- Cs2LiAsO4 (Cmc21): r2SCAN (remark: signs depend on the cell's orientation) lattice contribution to the linear electro-optic coefficient r33 1.64 pm/V, lattice contribution to the linear electro-optic coefficient r13 -1.63 pm/V, lattice contribution to the linear electro-optic coefficient r51 -1.49 pm/V, lattice contribution to the linear electro-optic coefficient r42 0.32 pm/V, lattice contribution to the linear electro-optic coefficient r23 0.06 pm/V
- 6H-ZnSe (P63mc): r2SCAN (remark: signs depend on the cell's orientation) lattice contribution to the linear electro-optic coefficient r33 -0.26 pm/V, lattice contribution to the linear electro-optic coefficient r13 0.16 pm/V, lattice contribution to the linear electro-optic coefficient r51 0.15 pm/V
- Ba2SrBi2 (Cmc2_1): r2SCAN and r2SCAN+rVV10 (remark: signs depend on the cell's orientation) lattice contribution to the linear electro-optic coefficient r23 5.05 pm/V, lattice contribution to the linear electro-optic coefficient r42 1.56 pm/V, lattice contribution to the linear electro-optic coefficient r13 3.35 pm/V, lattice contribution to the linear electro-optic coefficient r51 -0.05 pm/V, lattice contribution to the linear electro-optic coefficient r33 0.67 pm/V
- orthorhombic ZnGeN2 (Pna21): r2SCAN (remark: signs depend on the cell's orientation) lattice contribution to the linear electro-optic coefficient r51 -0.13 pm/V, lattice contribution to the linear electro-optic coefficient r42 -0.18 pm/V, lattice contribution to the linear electro-optic coefficient r33 0.45 pm/V, lattice contribution to the linear electro-optic coefficient r23 -0.40 pm/V, lattice contribution to the linear electro-optic coefficient r13 -0.38 pm/V
- W2MoS6 (P-6m2): r2SCAN and r2SCAN+rVV10 (remark: signs depend on the cell's orientation) lattice contribution to the linear electro-optic coefficient r22 -0.01 pm/V
- BaCa3Si10O6N12 (P1): r2SCAN (remark: signs depend on the cell's orientation) lattice contribution to the linear electro-optic coefficient r31 0.47 pm/V, lattice contribution to the linear electro-optic coefficient r53 0.28 pm/V, lattice contribution to the linear electro-optic coefficient r52 0.32 pm/V, lattice contribution to the linear electro-optic coefficient r51 -0.34 pm/V, lattice contribution to the linear electro-optic coefficient r33 -0.16 pm/V, lattice contribution to the linear electro-optic coefficient r63 0.17 pm/V
- PrBS3 (Pna21): r2SCAN (remark: signs depend on the cell's orientation) lattice contribution to the linear electro-optic coefficient r42 -2.49 pm/V, lattice contribution to the linear electro-optic coefficient r23 -1.49 pm/V, lattice contribution to the linear electro-optic coefficient r33 0.82 pm/V, lattice contribution to the linear electro-optic coefficient r51 -0.56 pm/V, lattice contribution to the linear electro-optic coefficient r13 -0.47 pm/V
- BaZrGe3O9 (P-6c2): r2SCAN (remark: signs depend on the cell's orientation) lattice contribution to the linear electro-optic coefficient r22 -0.97 pm/V
- La4Cu4O4Se3S (P4mm): r2SCAN (remark: signs depend on the cell's orientation) lattice contribution to the linear electro-optic coefficient r51 -0.54 pm/V, lattice contribution to the linear electro-optic coefficient r33 -0.26 pm/V, lattice contribution to the linear electro-optic coefficient r13 0.03 pm/V
- ZnScGaO4 (R3m): r2SCAN (remark: signs depend on the cell's orientation) lattice contribution to the linear electro-optic coefficient r33 1.23 pm/V, lattice contribution to the linear electro-optic coefficient r22 0.23 pm/V, lattice contribution to the linear electro-optic coefficient r51 -0.33 pm/V, lattice contribution to the linear electro-optic coefficient r13 0.25 pm/V
- InNb3O9 (P2_1): r2SCAN (remark: signs depend on the cell's orientation) lattice contribution to the linear electro-optic coefficient r22 14.3 pm/V, lattice contribution to the linear electro-optic coefficient r43 -6.49 pm/V, lattice contribution to the linear electro-optic coefficient r12 4.73 pm/V, lattice contribution to the linear electro-optic coefficient r32 3.10 pm/V, lattice contribution to the linear electro-optic coefficient r61 -1.50 pm/V, lattice contribution to the linear electro-optic coefficient r63 -1.28 pm/V
- CaScAlSiO6 (C2): r2SCAN (remark: signs depend on the cell's orientation) lattice contribution to the linear electro-optic coefficient r32 0.38 pm/V, lattice contribution to the linear electro-optic coefficient r43 0.36 pm/V, lattice contribution to the linear electro-optic coefficient r22 0.26 pm/V, lattice contribution to the linear electro-optic coefficient r63 0.13 pm/V, lattice contribution to the linear electro-optic coefficient r52 0.06 pm/V, lattice contribution to the linear electro-optic coefficient r61 0.08 pm/V
- KTbP4O12 (P21): r2SCAN (remark: signs depend on the cell's orientation) lattice contribution to the linear electro-optic coefficient r43 -0.58 pm/V, lattice contribution to the linear electro-optic coefficient r32 -0.45 pm/V, lattice contribution to the linear electro-optic coefficient r22 -0.54 pm/V, lattice contribution to the linear electro-optic coefficient r41 0.10 pm/V, lattice contribution to the linear electro-optic coefficient r12 -0.09 pm/V, lattice contribution to the linear electro-optic coefficient r52 0.04 pm/V
- Rb2ThF6 (P-62m): r2SCAN (remark: signs depend on the cell's orientation) lattice contribution to the linear electro-optic coefficient r11 0.75 pm/V
- half-Heusler ScRhTe: r2SCAN (remark: signs depend on the cell's orientation) lattice contribution to the linear electro-optic coefficient r41 -2.21 pm/V
- AgInGeSe4 (I-4): r2SCAN and r2SCAN+rVV10 (remark: signs depend on the cell's orientation) lattice contribution to the linear electro-optic coefficient r41 2.76 pm/V, lattice contribution to the linear electro-optic coefficient r63 0.32 pm/V, lattice contribution to the linear electro-optic coefficient r51 0.09 pm/V, lattice contribution to the linear electro-optic coefficient r13 0.41 pm/V